Simulation summary

InGaBi2, (110) film, about 13 Å thick (on the ordered crystal's own axes) / HSE03 (remark: doubtful) / density of states within about 0.2 eV of the Fermi level 0.356 states/eV per atom
Au1 Ga2 Sn1 Sr1 (010) surface (Imm2, No. 44), 9.3 Å thick layer / r2SCAN / surface energy 0.69 J/m2
Ru4Rh5 (I4/mmm), neutral O interstitial, 27-atom cell / HSE06 / density of states within about 0.4 eV of the Fermi level 0.652 states/eV per atom
LaFe (R-3m), (11-20) surface, 7.9 Å film / HSE06 (remark: doubtful: the result may owe much to the strain of another method's geometry) / net magnetic moment 0.74 μB/atom